Relaxed structures from a DFT study of Mn substituting for Si at the Σ11 (113)[1-10] symmetric tilt grain boundary in fluorite NiSi2

They can include metastable forms and reference structures, such as a clean host or a free molecule. Learned potentials proposed many of the starting structures, and made any amorphous part.

A periodic cell (1 Mn, 42 Ni and 83 Si atoms, net moment 3.4 μB), relaxed in r2SCAN with the first 21 atoms held:
126
Lattice="5.7128 -6.3158 0 5.7128 6.3158 0 0 0 23.3645" pbc="T T T"
Si 3.197 -3.366 0
Si 7.006 -3.366 0
Si 5.135 -1.866 0
Si 8.944 -1.866 0
Ni 1.745 0.496 0
Ni 5.553 0.496 0
Ni 9.362 0.496 0
Si 5.102 2.95 0
Si 7.039 4.45 0
Si 3.672 -0.09 1.33
Si 7.48 -0.09 1.33
Si 11.289 -0.09 1.33
Ni 3.865 -2.356 1.942
Ni 7.674 -2.356 1.942
Ni 5.769 3.96 1.942
Ni 3.865 -2.356 21.422
Ni 7.674 -2.356 21.422
Ni 5.769 3.96 21.422
Si 3.672 -0.09 22.034
Si 7.48 -0.09 22.034
Si 11.289 -0.09 22.034
Si 1.863 1.624 2.089
Si 5.672 1.623 2.091
Si 9.485 1.624 2.09
Si 5.742 -2.88 3.061
Si 3.837 3.438 3.061
Si 7.647 3.438 3.063
Ni 5.697 -5.231 3.356
Ni 3.784 1.085 3.351
Ni 7.602 1.084 3.353
Si 3.808 -1.188 3.863
Si 7.618 -1.186 3.863
Si 5.715 5.13 3.861
Si 1.891 0.534 4.579
Si 5.699 0.533 4.561
Si 9.514 0.537 4.574
Ni 1.912 -1.718 5.148
Ni 5.717 -1.718 5.139
Ni 9.527 -1.716 5.143
Si 5.708 -4.029 5.36
Si 3.789 2.287 5.353
Si 7.615 2.287 5.354
Si 3.818 -2.29 6.335
Si 7.622 -2.3 6.324
Si 5.718 4.042 6.32
Ni 5.699 1.721 6.531
Ni 1.893 1.713 6.561
Ni 9.525 1.722 6.553
Si 1.908 -0.543 7.126
Si 5.716 -0.541 7.106
Si 9.528 -0.534 7.114
Si 5.711 -5.119 7.846
Si 7.616 1.142 7.767
Si 3.803 1.17 7.802
Ni 3.818 -1.087 8.34
Ni 7.623 -1.118 8.325
Ni 5.715 5.25 8.35
Si 7.616 -3.443 8.648
Si 5.682 2.902 8.577
Si 3.811 -3.447 8.656
Si 1.923 -1.691 9.568
Si 5.71 -1.586 9.574
Si 9.535 -1.603 9.586
Ni 3.828 2.331 9.732
Ni 7.537 2.309 9.654
Ni 5.721 -3.955 9.815
Si 0.124 0.077 10.4
Si 3.808 0.084 10.399
Si 7.693 0.096 10.352
Si 5.805 1.879 11.194
Si 4.265 -4.442 11.674
Si 6.205 -2.727 11.684
Ni 1.995 -0.755 11.68
Ni 9.6 -0.472 11.675
Ni 5.78 -0.43 11.662
Mn 2 1.75 11.697
Si 7.941 3.218 11.693
Si 3.853 3.43 11.696
Si 0.114 0.08 12.965
Si 3.819 0.118 12.986
Si 7.665 0.132 13.016
Ni 5.705 -3.948 13.549
Ni 7.565 2.328 13.72
Ni 3.757 2.365 13.661
Si 1.903 -1.69 13.795
Si 5.699 -1.559 13.779
Si 9.52 -1.584 13.784
Si 3.804 -3.438 14.723
Si 7.583 -3.427 14.742
Si 5.669 2.907 14.75
Ni 3.805 -1.086 15.027
Ni 7.602 -1.107 15.048
Ni 5.703 5.273 15.014
Si 5.697 -5.106 15.525
Si 3.793 1.179 15.561
Si 7.595 1.156 15.592
Si 1.896 -0.536 16.239
Si 9.513 -0.525 16.25
Si 5.7 -0.527 16.26
Ni 1.878 1.717 16.817
Ni 5.684 1.729 16.84
Ni 9.513 1.729 16.82
Si 3.808 -2.283 17.031
Si 7.613 -2.292 17.046
Si 5.709 4.044 17.025
Si 5.695 -4.023 18.011
Si 3.779 2.294 18.012
Si 7.601 2.294 18.01
Ni 1.902 -1.712 18.217
Ni 5.709 -1.712 18.227
Ni 9.521 -1.709 18.221
Si 1.884 0.536 18.792
Si 5.692 0.539 18.803
Si 9.508 0.541 18.793
Si 3.799 -1.182 19.5
Si 7.613 -1.181 19.501
Si 5.708 5.134 19.501
Ni 5.69 -5.227 20.016
Ni 3.779 1.088 20.017
Ni 7.596 1.088 20.015
Si 5.741 -2.878 20.304
Si 3.836 3.44 20.3
Si 7.645 3.441 20.298
Si 1.859 1.625 21.276
Si 5.668 1.625 21.273
Si 9.479 1.626 21.275

A periodic cell (1 Mn, 42 Ni and 83 Si atoms, net moment 4.1 μB), relaxed in r2SCAN with the first 21 atoms held:
126
Lattice="5.7128 -6.3158 0 5.7128 6.3158 0 0 0 23.3645" pbc="T T T"
Si 3.197 -3.366 0
Si 7.006 -3.366 0
Si 5.135 -1.866 0
Si 8.944 -1.866 0
Ni 1.745 0.496 0
Ni 5.553 0.496 0
Ni 9.362 0.496 0
Si 5.102 2.95 0
Si 7.039 4.45 0
Si 3.672 -0.09 1.33
Si 7.48 -0.09 1.33
Si 11.289 -0.09 1.33
Ni 3.865 -2.356 1.942
Ni 7.674 -2.356 1.942
Ni 5.769 3.96 1.942
Ni 3.865 -2.356 21.422
Ni 7.674 -2.356 21.422
Ni 5.769 3.96 21.422
Si 3.672 -0.09 22.034
Si 7.48 -0.09 22.034
Si 11.289 -0.09 22.034
Si 1.86 1.627 2.09
Si 5.67 1.627 2.09
Si 9.48 1.627 2.096
Si 5.74 -2.883 3.055
Si 3.837 3.446 3.064
Si 7.648 3.436 3.056
Ni 3.782 1.093 3.345
Ni 5.691 -5.23 3.352
Ni 7.592 1.088 3.351
Si 3.807 -1.177 3.849
Si 7.616 -1.18 3.862
Si 5.713 5.133 3.863
Si 1.891 0.543 4.574
Si 5.691 0.541 4.567
Si 9.504 0.54 4.58
Ni 1.923 -1.715 5.118
Ni 5.703 -1.716 5.113
Ni 9.524 -1.697 5.136
Si 3.79 2.314 5.346
Si 5.699 -4.023 5.359
Si 7.603 2.294 5.357
Si 3.815 -2.306 6.32
Si 7.614 -2.27 6.309
Si 5.721 4.043 6.308
Ni 1.902 1.742 6.538
Ni 5.682 1.742 6.524
Ni 9.508 1.71 6.545
Si 1.944 -0.529 7.088
Si 5.688 -0.525 7.082
Si 9.528 -0.549 7.162
Si 5.723 -5.12 7.824
Si 3.804 1.135 7.792
Si 7.581 1.205 7.809
Ni 3.824 -1.14 8.322
Ni 7.542 -1.047 8.269
Ni 5.808 5.255 8.268
Si 3.777 -3.471 8.631
Si 7.625 -3.388 8.638
Si 5.639 2.914 8.635
Mn 9.535 -1.664 9.592
Si 1.926 -1.631 9.592
Si 5.747 -1.637 9.594
Ni 3.741 2.185 9.74
Ni 7.541 2.352 9.738
Ni 5.671 -3.97 9.754
Si 0.046 0.04 10.349
Si 7.757 0.067 10.345
Si 3.912 0 10.37
Si 4.381 3.358 11.645
Si 4.374 -4.431 11.702
Si 6.319 -2.95 11.693
Ni 2.014 -0.524 11.703
Ni 5.85 -0.527 11.702
Si 2.46 1.833 11.676
Si 6.258 1.828 11.659
Si 8.18 3.354 11.687
Ni 9.638 -0.44 11.779
Si 0.117 0.098 13.033
Si 3.916 0.069 13.015
Si 7.716 0.096 13.034
Ni 5.657 -3.951 13.648
Ni 3.754 2.35 13.623
Ni 7.535 2.35 13.64
Si 1.922 -1.637 13.787
Si 5.745 -1.628 13.79
Si 9.553 -1.634 13.793
Si 3.763 -3.439 14.746
Si 7.59 -3.43 14.751
Si 5.668 2.89 14.756
Ni 3.816 -1.092 15.041
Ni 7.627 -1.088 15.056
Ni 5.728 5.232 15.059
Si 3.797 1.18 15.545
Si 5.703 -5.133 15.555
Si 7.604 1.179 15.554
Si 1.913 -0.535 16.263
Si 5.713 -0.538 16.26
Si 9.526 -0.534 16.257
Ni 1.89 1.718 16.83
Ni 5.693 1.715 16.83
Ni 9.502 1.718 16.83
Si 3.812 -2.291 17.042
Si 7.622 -2.292 17.048
Si 5.719 4.024 17.049
Si 5.696 -4.026 18.014
Si 3.792 2.29 18.016
Si 7.598 2.289 18.016
Ni 1.911 -1.719 18.232
Ni 5.716 -1.719 18.23
Ni 9.527 -1.717 18.228
Si 1.888 0.533 18.797
Si 5.695 0.532 18.798
Si 9.504 0.533 18.797
Si 3.808 -1.184 19.505
Si 7.616 -1.185 19.503
Si 5.712 5.132 19.504
Ni 5.688 -5.231 20.017
Ni 3.784 1.085 20.018
Ni 7.592 1.084 20.018
Si 5.741 -2.882 20.306
Si 3.837 3.435 20.305
Si 7.646 3.434 20.307
Si 1.861 1.625 21.275
Si 5.669 1.625 21.276
Si 9.477 1.626 21.275

A periodic cell (1 Mn, 42 Ni and 83 Si atoms, net moment 1.8 μB), relaxed in r2SCAN with the first 21 atoms held:
126
Lattice="5.7128 -6.3158 0 5.7128 6.3158 0 0 0 23.3645" pbc="T T T"
Si 3.197 -3.366 0
Si 7.006 -3.366 0
Si 5.135 -1.866 0
Si 8.944 -1.866 0
Ni 1.745 0.496 0
Ni 5.553 0.496 0
Ni 9.362 0.496 0
Si 5.102 2.95 0
Si 7.039 4.45 0
Si 3.672 -0.09 1.33
Si 7.48 -0.09 1.33
Si 11.289 -0.09 1.33
Ni 3.865 -2.356 1.942
Ni 7.674 -2.356 1.942
Ni 5.769 3.96 1.942
Ni 3.865 -2.356 21.422
Ni 7.674 -2.356 21.422
Ni 5.769 3.96 21.422
Si 3.672 -0.09 22.034
Si 7.48 -0.09 22.034
Si 11.289 -0.09 22.034
Si 1.867 1.625 2.09
Si 5.67 1.625 2.086
Si 9.482 1.625 2.09
Si 5.743 -2.879 3.057
Si 3.836 3.438 3.06
Si 7.645 3.442 3.058
Ni 7.593 1.087 3.345
Ni 5.697 -5.23 3.351
Ni 3.792 1.09 3.358
Si 3.806 -1.18 3.853
Si 7.614 -1.185 3.858
Si 5.707 5.133 3.862
Si 1.893 0.547 4.577
Si 5.702 0.535 4.567
Si 9.506 0.533 4.562
Ni 1.906 -1.703 5.136
Ni 5.717 -1.719 5.131
Ni 9.515 -1.712 5.137
Si 7.6 2.298 5.34
Si 5.709 -4.029 5.352
Si 3.795 2.295 5.358
Si 3.812 -2.273 6.295
Si 7.619 -2.286 6.333
Si 5.709 4.041 6.317
Ni 5.706 1.726 6.539
Ni 9.503 1.717 6.521
Ni 1.901 1.726 6.562
Si 9.513 -0.552 7.135
Si 1.893 -0.53 7.114
Si 5.721 -0.529 7.092
Si 5.698 -5.153 7.785
Si 3.802 1.205 7.842
Si 7.614 1.172 7.801
Ni 3.833 -1.055 8.308
Ni 7.6 -1.081 8.326
Ni 5.696 5.235 8.306
Si 3.792 -3.389 8.54
Si 5.68 2.813 8.586
Si 7.628 -3.427 8.671
Si 1.989 -1.585 9.541
Si 5.723 -1.595 9.598
Ni 5.624 -3.938 9.659
Si 9.38 -1.651 9.686
Ni 7.695 2.363 9.705
Ni 3.782 2.299 9.838
Si 5.767 -6.139 10.395
Si 3.823 0.042 10.383
Si 7.632 0.107 10.389
Mn 5.741 4.039 10.578
Si 9.584 1.904 11.143
Si 5.995 -2.993 11.685
Ni 1.896 -0.505 11.71
Ni 5.748 -0.462 11.686
Ni 9.573 -0.343 11.676
Si 2.339 1.936 11.68
Si 5.225 1.944 11.753
Si 7.567 3.309 11.781
Si 3.808 0.029 13.006
Si 7.655 0.137 13.012
Si 5.704 -6.18 13.051
Ni 3.775 2.297 13.54
Si 9.525 -1.654 13.64
Ni 5.621 -3.918 13.702
Si 1.905 -1.615 13.831
Si 5.716 -1.594 13.772
Ni 7.63 2.355 13.754
Si 7.611 -3.436 14.703
Si 5.654 2.886 14.703
Si 3.782 -3.396 14.831
Ni 7.62 -1.11 15.03
Ni 5.698 5.21 15.045
Ni 3.811 -1.048 15.057
Si 3.791 1.207 15.538
Si 5.683 -5.147 15.563
Si 7.612 1.147 15.605
Si 9.511 -0.559 16.226
Si 1.888 -0.531 16.259
Si 5.721 -0.531 16.253
Ni 1.882 1.722 16.813
Ni 5.687 1.726 16.823
Ni 9.51 1.703 16.87
Si 7.617 -2.291 17.029
Si 5.708 4.027 17.04
Si 3.812 -2.284 17.062
Si 5.705 -4.024 18.023
Si 3.785 2.291 18.003
Si 7.591 2.291 18.017
Ni 1.904 -1.713 18.23
Ni 5.717 -1.711 18.23
Ni 9.517 -1.718 18.225
Si 1.887 0.539 18.792
Si 5.694 0.537 18.796
Si 9.507 0.524 18.815
Si 3.804 -1.18 19.506
Si 7.614 -1.183 19.501
Si 5.706 5.131 19.5
Ni 5.696 -5.232 20.025
Ni 3.783 1.089 20.012
Ni 7.588 1.087 20.022
Si 5.743 -2.879 20.305
Si 3.836 3.437 20.303
Si 7.644 3.438 20.305
Si 1.865 1.626 21.277
Si 5.666 1.625 21.275
Si 9.478 1.626 21.274

A periodic cell (42 Ni and 84 Si atoms), relaxed in r2SCAN with the first 21 atoms held:
126
Lattice="5.7128 -6.3158 0 5.7128 6.3158 0 0 0 23.3645" pbc="T T T"
Si 3.197 -3.366 0
Si 7.006 -3.366 0
Si 5.135 -1.866 0
Si 8.944 -1.866 0
Ni 1.745 0.496 0
Ni 5.553 0.496 0
Ni 9.362 0.496 0
Si 5.102 2.95 0
Si 7.039 4.45 0
Si 3.672 -0.09 1.33
Si 7.48 -0.09 1.33
Si 11.289 -0.09 1.33
Ni 3.865 -2.356 1.942
Ni 7.674 -2.356 1.942
Ni 5.769 3.96 1.942
Ni 3.865 -2.356 21.422
Ni 7.674 -2.356 21.422
Ni 5.769 3.96 21.422
Si 3.672 -0.09 22.034
Si 7.48 -0.09 22.034
Si 11.289 -0.09 22.034
Si 1.876 1.626 2.091
Si 5.678 1.625 2.086
Si 9.486 1.626 2.088
Si 5.746 -2.869 3.061
Si 3.843 3.445 3.065
Si 7.648 3.445 3.062
Ni 5.702 -5.226 3.347
Ni 7.601 1.09 3.347
Ni 3.809 1.095 3.363
Si 3.817 -1.173 3.854
Si 7.628 -1.179 3.86
Si 5.72 5.136 3.862
Si 9.515 0.545 4.564
Si 1.904 0.551 4.569
Si 5.719 0.555 4.595
Ni 1.918 -1.701 5.137
Ni 5.73 -1.702 5.139
Ni 9.538 -1.706 5.144
Si 5.721 -4.013 5.344
Si 7.618 2.302 5.349
Si 3.83 2.304 5.367
Si 3.826 -2.256 6.306
Si 7.634 -2.262 6.333
Si 5.735 4.042 6.34
Ni 1.917 1.743 6.537
Ni 9.524 1.736 6.529
Ni 5.742 1.751 6.582
Si 1.921 -0.511 7.101
Si 5.739 -0.505 7.104
Si 9.543 -0.523 7.11
Si 5.729 -5.138 7.775
Si 3.825 1.23 7.829
Si 7.649 1.225 7.864
Ni 3.834 -1.033 8.311
Ni 7.629 -1.047 8.33
Ni 5.745 5.23 8.339
Si 3.814 -3.363 8.554
Si 7.629 -3.409 8.624
Si 5.769 2.882 8.707
Ni 5.653 -3.935 9.646
Si 1.961 -1.571 9.59
Si 5.737 -1.61 9.574
Si 9.525 -1.579 9.573
Ni 3.791 2.394 9.777
Ni 7.788 2.398 9.834
Si 5.758 -6.158 10.326
Si 3.872 0.093 10.353
Si 7.647 0.103 10.386
Si 9.698 1.851 11.232
Si 2.362 1.941 11.603
Si 4.546 3.502 11.621
Si 6.078 -3.012 11.672
Ni 5.769 -0.587 11.707
Ni 9.598 -0.452 11.664
Ni 1.889 -0.392 11.661
Si 7.019 3.484 11.663
Si 5.754 1.554 12.466
Si 5.73 -6.162 13.017
Si 3.778 -0.014 12.975
Si 7.723 0.04 13.006
Ni 3.791 2.312 13.526
Ni 5.546 -3.96 13.643
Si 1.877 -1.617 13.746
Si 9.548 -1.639 13.735
Ni 7.534 2.348 13.656
Si 5.688 -1.671 13.794
Si 7.562 -3.475 14.672
Si 3.714 -3.413 14.764
Si 5.645 2.871 14.79
Ni 3.774 -1.067 15.028
Ni 7.624 -1.132 15.008
Ni 5.699 5.196 15.03
Si 5.652 -5.156 15.534
Si 3.755 1.183 15.534
Si 7.602 1.142 15.565
Si 5.701 -0.559 16.232
Si 9.507 -0.556 16.253
Si 1.872 -0.543 16.255
Ni 1.856 1.716 16.786
Ni 5.672 1.696 16.808
Ni 9.478 1.704 16.835
Si 3.786 -2.293 17.033
Si 7.606 -2.304 17.018
Si 5.702 4.017 17.057
Si 5.678 -4.033 18.002
Si 3.764 2.273 18.001
Si 7.575 2.278 18.014
Ni 1.893 -1.723 18.227
Ni 5.7 -1.724 18.208
Ni 9.509 -1.735 18.223
Si 1.874 0.533 18.778
Si 5.681 0.524 18.791
Si 9.493 0.52 18.8
Si 3.795 -1.188 19.5
Si 7.601 -1.194 19.494
Si 5.697 5.128 19.505
Ni 5.684 -5.233 20.011
Ni 3.771 1.083 20.007
Ni 7.579 1.077 20.015
Si 5.737 -2.881 20.294
Si 3.832 3.43 20.304
Si 7.641 3.431 20.304
Si 1.855 1.623 21.273
Si 5.657 1.622 21.271
Si 9.471 1.622 21.27

A periodic cell (1 Mn, 42 Ni and 83 Si atoms), relaxed in r2SCAN with the first 21 atoms held:
126
Lattice="5.7128 -6.3158 0 5.7128 6.3158 0 0 0 23.3645" pbc="T T T"
Si 3.197 -3.366 0
Si 7.006 -3.366 0
Si 5.135 -1.866 0
Si 8.944 -1.866 0
Ni 1.745 0.496 0
Ni 5.553 0.496 0
Ni 9.362 0.496 0
Si 5.102 2.95 0
Si 7.039 4.45 0
Si 3.672 -0.09 1.33
Si 7.48 -0.09 1.33
Si 11.289 -0.09 1.33
Ni 3.865 -2.356 1.942
Ni 7.674 -2.356 1.942
Ni 5.769 3.96 1.942
Ni 3.865 -2.356 21.422
Ni 7.674 -2.356 21.422
Ni 5.769 3.96 21.422
Si 3.672 -0.09 22.034
Si 7.48 -0.09 22.034
Si 11.289 -0.09 22.034
Si 1.857 1.625 2.095
Si 5.678 1.626 2.091
Si 9.478 1.625 2.092
Si 3.839 3.433 3.045
Si 5.74 -2.879 3.067
Si 7.649 3.442 3.063
Ni 3.791 1.083 3.344
Ni 5.682 -5.226 3.364
Ni 7.599 1.092 3.366
Si 3.815 -1.185 3.86
Si 7.614 -1.181 3.856
Si 5.723 5.132 3.86
Si 1.893 0.538 4.568
Si 5.697 0.537 4.575
Si 9.507 0.547 4.6
Ni 1.92 -1.711 5.136
Ni 5.723 -1.719 5.138
Ni 9.529 -1.718 5.108
Si 3.802 2.3 5.332
Si 5.698 -4.033 5.386
Si 7.612 2.297 5.373
Si 3.82 -2.276 6.326
Si 7.634 -2.271 6.318
Si 5.724 4.041 6.32
Ni 1.922 1.727 6.517
Ni 5.684 1.739 6.533
Ni 9.505 1.736 6.585
Si 9.554 -0.57 7.056
Si 1.923 -0.531 7.128
Si 5.729 -0.519 7.104
Si 3.797 1.187 7.811
Si 7.546 1.21 7.81
Si 5.796 -5.136 7.854
Ni 3.847 -1.07 8.33
Ni 7.634 -1.073 8.315
Ni 5.747 5.207 8.289
Si 7.577 -3.395 8.595
Si 3.689 -3.322 8.643
Si 5.659 2.903 8.65
Mn 9.506 0.647 9.047
Si 9.608 -1.676 9.605
Si 1.882 -1.578 9.643
Si 5.763 -1.546 9.6
Ni 5.623 -3.819 9.667
Ni 3.696 2.319 9.734
Ni 7.523 2.344 9.756
Si 3.886 0.078 10.359
Si 7.667 0.078 10.397
Si 4.365 -4.539 11.473
Si 6.231 -2.957 11.666
Ni 5.824 -0.468 11.711
Ni 9.587 -0.521 11.684
Si 2.385 1.81 11.675
Si 6.244 1.896 11.698
Si 4.342 3.368 11.67
Si 8.248 3.352 11.698
Ni 2.148 -0.583 11.767
Si 0.123 0.067 12.883
Si 7.724 0.094 13.03
Si 3.936 0.103 13.056
Ni 5.615 -3.955 13.612
Ni 7.538 2.349 13.639
Ni 3.701 2.364 13.625
Si 1.931 -1.641 13.802
Si 5.733 -1.632 13.772
Si 9.545 -1.614 13.759
Si 3.752 -3.429 14.749
Si 7.54 -3.435 14.743
Si 5.649 2.887 14.733
Ni 7.617 -1.095 15.037
Ni 5.714 5.235 15.012
Ni 3.829 -1.09 15.065
Si 5.679 -5.142 15.501
Si 3.779 1.186 15.541
Si 7.59 1.176 15.552
Si 1.894 -0.54 16.245
Si 9.521 -0.542 16.245
Si 5.717 -0.534 16.267
Ni 1.862 1.712 16.812
Ni 5.678 1.726 16.82
Ni 9.493 1.711 16.82
Si 3.812 -2.296 17.05
Si 7.612 -2.293 17.038
Si 5.708 4.038 17.025
Si 5.682 -4.029 18.007
Si 3.772 2.287 18.007
Si 7.588 2.289 18.007
Ni 1.901 -1.717 18.222
Ni 5.716 -1.718 18.236
Ni 9.519 -1.72 18.223
Si 1.877 0.535 18.787
Si 5.687 0.537 18.791
Si 9.498 0.532 18.791
Si 3.8 -1.184 19.5
Si 7.613 -1.184 19.503
Si 5.704 5.129 19.498
Ni 5.681 -5.233 20.016
Ni 3.775 1.084 20.013
Ni 7.586 1.086 20.013
Si 5.741 -2.884 20.304
Si 3.836 3.435 20.301
Si 7.644 3.436 20.3
Si 1.855 1.625 21.273
Si 5.663 1.624 21.272
Si 9.473 1.624 21.272

A periodic cell (1 Mn, 42 Ni and 83 Si atoms), relaxed in r2SCAN with the first 21 atoms held:
126
Lattice="5.7128 -6.3158 0 5.7128 6.3158 0 0 0 23.3645" pbc="T T T"
Si 3.197 -3.366 0
Si 7.006 -3.366 0
Si 5.135 -1.866 0
Si 8.944 -1.866 0
Ni 1.745 0.496 0
Ni 5.553 0.496 0
Ni 9.362 0.496 0
Si 5.102 2.95 0
Si 7.039 4.45 0
Si 3.672 -0.09 1.33
Si 7.48 -0.09 1.33
Si 11.289 -0.09 1.33
Ni 3.865 -2.356 1.942
Ni 7.674 -2.356 1.942
Ni 5.769 3.96 1.942
Ni 3.865 -2.356 21.422
Ni 7.674 -2.356 21.422
Ni 5.769 3.96 21.422
Si 3.672 -0.09 22.034
Si 7.48 -0.09 22.034
Si 11.289 -0.09 22.034
Si 1.865 1.626 2.091
Si 5.675 1.623 2.096
Si 9.496 1.623 2.096
Si 7.65 3.417 3.046
Si 5.748 -2.883 3.064
Si 3.838 3.437 3.064
Ni 7.612 1.066 3.345
Ni 5.707 -5.227 3.37
Ni 3.784 1.088 3.356
Si 3.821 -1.188 3.86
Si 7.63 -1.208 3.892
Si 5.72 5.128 3.859
Si 1.901 0.521 4.59
Si 5.71 0.524 4.556
Si 9.521 0.528 4.582
Ni 1.922 -1.748 5.112
Ni 5.723 -1.722 5.123
Ni 9.547 -1.723 5.134
Si 7.634 2.274 5.338
Si 5.743 -4.025 5.396
Si 3.8 2.284 5.373
Si 3.832 -2.301 6.317
Si 5.731 4.022 6.319
Si 7.641 -2.326 6.383
Ni 5.747 1.706 6.505
Ni 9.521 1.723 6.54
Ni 1.92 1.675 6.568
Si 1.927 -0.588 7.051
Si 5.76 -0.563 7.109
Si 9.546 -0.537 7.115
Si 5.718 -5.092 7.823
Si 3.859 1.165 7.755
Si 7.626 1.17 7.797
Ni 3.864 -1.138 8.31
Ni 7.657 -1.064 8.337
Ni 5.722 5.218 8.315
Si 5.668 2.872 8.594
Si 3.826 -3.472 8.651
Mn 1.954 0.479 9.162
Si 5.78 -1.66 9.548
Si 1.941 -1.763 9.57
Si 9.537 -1.621 9.577
Ni 3.702 2.369 9.615
Ni 7.532 2.309 9.726
Ni 5.699 -4.021 9.812
Si 3.972 0.044 10.349
Si 5.706 -6.279 10.382
Si 7.697 0.07 10.351
Si 2.126 1.881 11.163
Si 6.178 1.905 11.643
Si 4.178 3.288 11.644
Si 4.327 -4.451 11.691
Si 6.189 -2.83 11.693
Ni 2.005 -0.477 11.672
Ni 5.802 -0.453 11.683
Ni 9.585 -0.492 11.701
Si 8.172 3.365 11.672
Si 5.787 -6.207 13.01
Si 3.848 0.144 12.998
Si 7.676 0.123 13.012
Ni 5.627 -3.925 13.624
Ni 7.486 2.388 13.613
Ni 3.698 2.373 13.655
Si 1.899 -1.597 13.757
Si 5.686 -1.568 13.789
Si 9.504 -1.628 13.761
Si 3.727 -3.423 14.737
Si 5.621 2.904 14.746
Si 7.538 -3.401 14.757
Ni 3.775 -1.079 15.036
Ni 7.59 -1.051 15.029
Ni 5.689 5.252 15.019
Si 5.669 -5.113 15.545
Si 3.751 1.19 15.549
Si 7.566 1.213 15.537
Si 9.492 -0.519 16.244
Si 1.872 -0.522 16.253
Si 5.679 -0.518 16.256
Ni 1.852 1.731 16.832
Ni 5.659 1.735 16.821
Ni 9.47 1.731 16.819
Si 3.787 -2.277 17.034
Si 7.596 -2.27 17.033
Si 5.693 4.047 17.027
Si 5.662 -4.016 18.012
Si 3.761 2.298 18.016
Si 7.57 2.298 18.011
Ni 1.885 -1.708 18.223
Ni 5.695 -1.704 18.224
Ni 9.505 -1.705 18.217
Si 1.869 0.542 18.795
Si 5.676 0.548 18.793
Si 9.486 0.544 18.789
Si 3.788 -1.179 19.502
Si 7.599 -1.178 19.502
Si 5.693 5.137 19.501
Ni 5.671 -5.226 20.015
Ni 3.768 1.089 20.019
Ni 7.577 1.09 20.014
Si 5.736 -2.875 20.301
Si 3.833 3.442 20.297
Si 7.641 3.441 20.3
Si 1.847 1.624 21.274
Si 5.658 1.626 21.276
Si 9.465 1.625 21.275

A periodic cell (1 Mn, 42 Ni and 83 Si atoms, net moment 3.4 μB), relaxed in r2SCAN with the first 21 atoms held:
126
Lattice="5.7128 -6.3158 0 5.7128 6.3158 0 0 0 23.3645" pbc="T T T"
Si 3.197 -3.366 0
Si 7.006 -3.366 0
Si 5.135 -1.866 0
Si 8.944 -1.866 0
Ni 1.745 0.496 0
Ni 5.553 0.496 0
Ni 9.362 0.496 0
Si 5.102 2.95 0
Si 7.039 4.45 0
Si 3.672 -0.09 1.33
Si 7.48 -0.09 1.33
Si 11.289 -0.09 1.33
Ni 3.865 -2.356 1.942
Ni 7.674 -2.356 1.942
Ni 5.769 3.96 1.942
Ni 3.865 -2.356 21.422
Ni 7.674 -2.356 21.422
Ni 5.769 3.96 21.422
Si 3.672 -0.09 22.034
Si 7.48 -0.09 22.034
Si 11.289 -0.09 22.034
Si 1.86 1.624 2.09
Si 5.672 1.623 2.093
Si 9.479 1.624 2.091
Si 5.741 -2.881 3.061
Si 3.837 3.439 3.067
Si 7.646 3.436 3.066
Ni 5.688 -5.232 3.352
Ni 3.782 1.085 3.351
Ni 7.599 1.084 3.358
Si 3.805 -1.187 3.866
Si 7.618 -1.185 3.865
Si 5.712 5.128 3.866
Si 1.885 0.531 4.572
Si 5.695 0.536 4.568
Si 9.509 0.537 4.583
Ni 1.907 -1.72 5.148
Ni 5.715 -1.717 5.139
Ni 9.527 -1.714 5.152
Si 5.694 -4.028 5.357
Si 3.787 2.288 5.356
Si 7.607 2.288 5.364
Si 3.815 -2.294 6.335
Si 7.618 -2.292 6.323
Si 5.717 4.036 6.343
Ni 1.88 1.712 6.541
Ni 5.693 1.724 6.537
Ni 9.515 1.721 6.563
Si 1.904 -0.545 7.125
Si 5.709 -0.533 7.108
Si 9.525 -0.534 7.13
Si 5.708 -5.122 7.844
Si 3.792 1.167 7.801
Si 7.602 1.167 7.804
Ni 3.813 -1.103 8.333
Ni 7.615 -1.096 8.326
Ni 5.716 5.25 8.358
Si 7.588 -3.42 8.61
Si 5.672 2.885 8.627
Si 3.805 -3.457 8.669
Si 1.927 -1.694 9.573
Si 5.71 -1.573 9.579
Si 9.536 -1.632 9.604
Ni 3.733 2.347 9.693
Ni 7.544 2.31 9.722
Ni 5.74 -3.957 9.812
Si 0.171 0.067 10.398
Si 3.855 0.118 10.386
Si 7.729 0.084 10.36
Si 4.377 -4.479 11.683
Si 6.231 -2.73 11.683
Ni 2.055 -0.746 11.683
Ni 9.666 -0.497 11.683
Ni 5.819 -0.439 11.683
Mn 2.064 1.775 11.685
Si 6.156 1.893 11.684
Si 4.156 3.311 11.683
Si 8.18 3.273 11.682
Si 0.171 0.066 12.968
Si 3.852 0.118 12.983
Si 7.729 0.083 13.007
Ni 5.741 -3.959 13.555
Ni 7.544 2.308 13.644
Ni 3.733 2.346 13.674
Si 1.926 -1.697 13.792
Si 5.709 -1.576 13.787
Si 9.536 -1.634 13.762
Si 3.805 -3.459 14.698
Si 5.673 2.885 14.74
Si 7.588 -3.421 14.757
Ni 3.812 -1.106 15.031
Ni 7.614 -1.098 15.039
Ni 5.716 5.249 15.007
Si 5.709 -5.123 15.522
Si 3.792 1.164 15.565
Si 7.603 1.165 15.562
Si 1.904 -0.545 16.24
Si 9.525 -0.534 16.236
Si 5.709 -0.534 16.257
Ni 1.88 1.71 16.824
Ni 5.693 1.722 16.828
Ni 9.514 1.719 16.803
Si 3.815 -2.296 17.031
Si 7.619 -2.293 17.043
Si 5.717 4.035 17.022
Si 5.693 -4.028 18.008
Si 3.787 2.288 18.009
Si 7.607 2.288 18.001
Ni 1.908 -1.72 18.217
Ni 5.716 -1.717 18.225
Ni 9.529 -1.714 18.213
Si 1.886 0.53 18.794
Si 5.696 0.535 18.797
Si 9.51 0.536 18.783
Si 3.805 -1.186 19.498
Si 7.618 -1.184 19.499
Si 5.712 5.13 19.498
Ni 5.688 -5.231 20.014
Ni 3.783 1.085 20.015
Ni 7.6 1.085 20.008
Si 5.741 -2.881 20.303
Si 3.837 3.438 20.297
Si 7.646 3.436 20.298
Si 1.86 1.625 21.274
Si 5.671 1.624 21.271
Si 9.478 1.625 21.273
